Simulation summary

crystal & space group & system & theory & result \\
\hline
Y5Zn & P4/mmm & (110) surface, 10.0 Å film & PBEsol & surface formation energy 1.07 J/m^2 \\
Mo$_6$Cr$_7$ & R$\bar{3}$m & - & PBEsol & formation enthalpy 0.09 eV per atom \\
Ta2Nb3C4 & C2/m & - & r²SCAN & lattice constant a 10.42 Å; b-axis length 3.165 Å; c lattice constant 7.719 Å \\
(100) AgAlO$_2$ surface & Pna2$_1$ & 13.4 Å slab & r²SCAN & CBM depth below vacuum 4.58 eV \\